First-principles data

DFT-PBEsol gives tetragonal GaCo2Ir2Mn2Si [P-4m2, tetragonal] (-0.75% biaxial strain in the (001) plane) a density of states within about 0.2 eV of the Fermi level of 0.369 states/eV per atom, a spin polarisation near the Fermi level of 95.39 %, a largest spin moment on one atom of 3.258 μB, an energy relative to the unstrained cell of 0.908 meV/atom and a mean in-plane stress, positive in tension of -1.537 GPa. DFT-r2SCAN gives A7 phosphorus (-1% uniaxial strain along [1-100]) a density of states within about 0.2 eV of the Fermi level of 0.148 states/eV per atom. MACE-MPA-0 (machine-learned potential) gives monoclinic NbBiPb2O6 [C2/m, monoclinic] a shear modulus (Hill average) of 36.73 GPa, a Young's modulus (Hill average) of 99.67 GPa, a Poisson's ratio (Hill average) of 0.357, a longitudinal speed of sound in a polycrystal of 4.361 km/s, a transverse speed of sound in a polycrystal of 2.058 km/s and an elastic Debye temperature of 276.2 K. MS1 gives tetragonal RuCeSbO [P4/nmm, tetragonal] a volume of 19.2 Å³/atom. rVV10 gives triclinic C9H5N [P-1, triclinic] (at 1.5 GPa) a lowest optical phonon at the zone centre (negative if imaginary) of 37.90 cm⁻¹. HSE06+D3(BJ) predicts that rhombohedral MoVS2Se2 [R3m, rhombohedral] has a largest spin moment on one atom of 1.187 μB. MACE-MPA-0 (machine-learned potential) predicts that tetragonal Bi3O4Br [P4/mmm, tetragonal] has a bulk modulus of 72 GPa. WC gives HgZn3S4 [R3m] a hole mass (harmonic mean over directions) of 0.358 m_e. PET-MAD-S 1.6 (machine-learned potential) gives Sc6SnTe4S [C2/m] a lowest optical phonon at the zone centre (negative if imaginary) of 66.29 cm⁻¹. r²SCAN+SOC gives orthorhombic Pd3PtMg2 [Cmmm, orthorhombic] (+2.25% biaxial strain in the (001) plane) a volume of 15.6 Å³/atom. MACE-MPA-0 (machine-learned potential) predicts that rhombohedral W3V4 [R-3m, rhombohedral] has an elastic constant C44 of 93.38 GPa, a Poisson's ratio (Hill average) of 0.376, a longitudinal speed of sound in a polycrystal of 5.486 km/s, a transverse speed of sound in a polycrystal of 2.443 km/s and an elastic Debye temperature of 335.7 K. DFT-PBEsol gives MgMo5S8 [F-43m] (remark: without LO-TO splitting) a highest zone-center phonon frequency of 558 cm-1. DFT-r2SCAN predicts that chalcopyrite InAuTe2 has a shear modulus (Hill average) of 16.23 GPa, a Young's modulus (Hill average) of 43.82 GPa, an elastic constant C11 of 61.80 GPa, an elastic constant C12 of 42.17 GPa, an elastic constant C13 of 42.54 GPa and an elastic constant C33 of 61.32 GPa. DFT-PBEsol gives trigonal ordered Ga0.5Al0.5P [P3m1, trigonal] a static dielectric constant of 11.5. PET-MAD-S 1.6 (machine-learned potential) gives trigonal Ge2SnSSe2 [P-3m1, trigonal] a bulk modulus of 57 GPa. GAM gives rhombohedral PtB2SiO6 [R-3, rhombohedral] a volume of 9.4 Å³/atom. HISS predicts that ZrCoAs [P4/nmm] (on the lattice of ZrIrAs) has a calculated band gap of 0.00 eV. DFT-r2SCAN gives cubic Cu4La3Ge4 [I-43m, cubic] a volume of 20.2 Å³/atom. vdW-DF-C09 predicts that monoclinic NbRbCl6 [C2/m, monoclinic] (on the lattice of RbVCl6) has a mean electron effective mass of 1.27 m_e. r²SCAN+rVV10 gives CrMo2O8 [P-3m1] (on the lattice of WMo2O8) a density of states within about 0.4 eV of the Fermi level of 0.308 states/eV per atom, a spin polarisation near the Fermi level of 99.17 % and a largest spin moment on one atom of 2.060 μB. DFT-PBEsol predicts that tetragonal Au2LaSi2 [P4/nmm, tetragonal] has a bulk modulus of 122 GPa. DFT-r2SCAN predicts that orthorhombic CoMoGe [Pnma, orthorhombic] (at 2 GPa) has a lattice constant a of 6.104 Å, a lattice constant b of 3.685 Å, a lattice constant c of 6.984 Å, a density of 9.620 g/cm³, a mean distance to the nearest neighbour of 2.386 Å and a shortest distance from Mo to its first shell of neighbours of 2.563 Å. DFT-HSE06 predicts that tetragonal Hg8Ge [I4/mmm, tetragonal] has a calculated band gap of 0.00 eV. DFT-HSE06 gives CsK2OCl [P4/mbm] (remark: doubtful: it includes the strain energy of another functional's geometry) a formation energy of -1.38 eV/atom. DFT-r2SCAN predicts that tetragonal MgPbS2 [I-42d, tetragonal] has a volume of 28.2 Å³/atom. DFT-PBEsol predicts that monoclinic SnZnCdO4 [P2/m, monoclinic] has a formation energy of -1.46 eV/atom. DFT-r2SCAN predicts that hexagonal Ni6HfGe6 [P6/mmm, hexagonal] (-0.75% biaxial strain in the (0001) plane) has a density of states within about 0.4 eV of the Fermi level of 0.552 states/eV per atom, an energy relative to the unstrained cell of 1.449 meV/atom and a mean in-plane stress, positive in tension of -2.418 GPa. PET-MAD-S 1.6 (machine-learned potential) gives trigonal Cd2Mg4STe5 [P3m1, trigonal] a shear modulus (Hill average) of 23.14 GPa, a Young's modulus (Hill average) of 60.21 GPa, an elastic constant C11 of 84.12 GPa, an elastic constant C12 of 33.90 GPa, an elastic constant C13 of 32.09 GPa and an elastic constant C33 of 89.67 GPa. MACE-MPA-0 (machine-learned potential) predicts that gamma-magnesium hydride (+1.6% uniaxial strain along [010]) has an energy relative to the unstrained cell of 0.552 meV/atom and a uniaxial stress, positive in tension of 1.088 GPa. vdW-DF-cx gives tetragonal Ag5ZrSc4 [P4/mmm, tetragonal] (remark: doubtful: it includes the strain energy of another functional's geometry) a formation energy of -0.23 eV/atom. MACE-MPA-0 (machine-learned potential) predicts that tetragonal Al2AuCuSe4 [I-4, tetragonal] (at 4 GPa) has a volume of 22.3 Å³/atom. DFT-r2SCAN predicts that BaPd4O8 [R-3m] has a density of 5.501 g/cm³, a mean distance to the nearest neighbour of 2.095 Å, a lattice constant a of 6.209 Å and a mean distance from the Pd site to its 6 nearest neighbours of 2.058 Å.